Q: What does r²SCAN give for Ag (space group Fm-3m, #225) (fully relaxed (111)[1-10] shear deformation)?
A: The stored elastic energy under 17.5% shear deformation is 21.2 meV/atom.

Task: estimate the r²SCAN result for Ni3Sn4 (space group C2/m, #12) (Ni3Sn4-type structure, b < c < a setting, β = 105°, uniaxial tension along [100], all other stress components relaxed).
Answer: strain energy at 1% tensile strain 0.8 meV/atom, strain energy at 2.5% tensile strain 4.9 meV/atom, strain energy at 5% tensile strain 18.8 meV/atom, strain energy at 7.5% tensile strain 40.4 meV/atom, strain energy at 10% tensile strain 67.9 meV/atom and strain energy at 12.5% tensile strain 99.0 meV/atom

Task: estimate the r²SCAN result for NbN (space group Fm-3m) (in compression along [100], other stresses relaxed) (remark: in r2SCAN the structure is unstable, or nearly so, even before it's strained).
Answer: strain energy at 23% compressive strain 2872.7 meV/atom, strain energy at 23.5% compressive strain 3052.8 meV/atom, strain energy at 24% compressive strain 3236.6 meV/atom, strain energy at 24.9% compressive strain 3565.8 meV/atom, strain energy at 26% compressive strain 3997.9 meV/atom and strain energy at 26.5% compressive strain 4197.8 meV/atom

Task: estimate the r²SCAN result for NiGe (space group Pnma, #62) (structure type MnP, b < a < c, shear plane (101), shear direction [010], all other σ_ij = 0) (remark: the structure may change to another form before the highest stress).
Answer: stored elastic energy under 11.4% shear deformation 42.8 meV/atom, stored elastic energy under 12.2% shear deformation 47.4 meV/atom, stored elastic energy under 14% shear deformation 57.1 meV/atom, stored elastic energy under 17.5% shear deformation 78.7 meV/atom, stored elastic energy under 19.9% shear deformation 95.1 meV/atom and stored elastic energy under 20.6% shear deformation 99.7 meV/atom

Task: estimate the r²SCAN result for an ordered alloy with Ir substituting for 1 of 16 Ru atoms in Ru (space group P63/mmc, #194) (electrically neutral P-6m2 cell of Ru15Ir, tensile test along [0001], fully relaxed apart from the imposed strain).
Answer: strain energy at 1% tensile strain 2.4 meV/atom, strain energy at 2.5% tensile strain 14.7 meV/atom, strain energy at 5% tensile strain 56.7 meV/atom, strain energy at 7.5% tensile strain 122.1 meV/atom, strain energy at 8.8% tensile strain 162.1 meV/atom and strain energy at 10% tensile strain 205.5 meV/atom

Task: estimate the r²SCAN result for ZrC (space group Fm-3m) (in tension along [111], other stresses relaxed).
Answer: strain energy at 1% tensile strain 1.6 meV/atom, strain energy at 2.5% tensile strain 10.1 meV/atom, strain energy at 5% tensile strain 40.1 meV/atom, strain energy at 7.5% tensile strain 89.2 meV/atom, strain energy at 10% tensile strain 156.2 meV/atom and strain energy at 12.5% tensile strain 239.4 meV/atom

Q: What does r²SCAN give for CdSe (space group F-43m, #216) (fully relaxed (111)[1-10] shear deformation)?
A: The stored elastic energy under 1.4% shear deformation is 0.2 meV/atom, the stored elastic energy under 3.5% shear deformation is 1.2 meV/atom, the stored elastic energy under 7% shear deformation is 4.7 meV/atom, the stored elastic energy under 10.5% shear deformation is 10.5 meV/atom, the stored elastic energy under 14% shear deformation is 18.2 meV/atom and the stored elastic energy under 17.5% shear deformation is 27.7 meV/atom.

Task: estimate the r²SCAN result for VN (space group Fm-3m, #225) (fully relaxed (110)[1-10] shear deformation) (remark: in r2SCAN the structure is unstable, or nearly so, even before it's strained; run without spin, though a magnetic state lies lower at the highest stress).
Answer: stored elastic energy under 1.4% shear deformation 1.3 meV/atom, stored elastic energy under 3.5% shear deformation 7.8 meV/atom, stored elastic energy under 7% shear deformation 30.7 meV/atom, stored elastic energy under 10.5% shear deformation 66.4 meV/atom, stored elastic energy under 14% shear deformation 111.9 meV/atom and stored elastic energy under 17.5% shear deformation 163.5 meV/atom

Task: estimate the r²SCAN result for SiC (space group F-43m, #216) (under uniaxial compression along [111], all other stress components relaxed).
Answer: strain energy at 12% compressive strain 302.8 meV/atom, strain energy at 14% compressive strain 418.7 meV/atom, strain energy at 16% compressive strain 553.4 meV/atom, strain energy at 18% compressive strain 706.0 meV/atom, strain energy at 20% compressive strain 875.1 meV/atom and strain energy at 22% compressive strain 1057.8 meV/atom

Task: estimate the r²SCAN result for GaSb (space group F-43m) (in biaxial tension in (111), equal strains in the plane, free along its normal).
Answer: elastic strain energy per atom under a biaxial strain of 12% 232.6 meV/atom, elastic strain energy per atom under a biaxial strain of 14% 299.5 meV/atom, elastic strain energy per atom under a biaxial strain of 16% 370.4 meV/atom, elastic strain energy per atom under a biaxial strain of 18% 443.8 meV/atom, elastic strain energy per atom under a biaxial strain of 20% 518.5 meV/atom and elastic strain energy per atom under a biaxial strain of 22% 594.1 meV/atom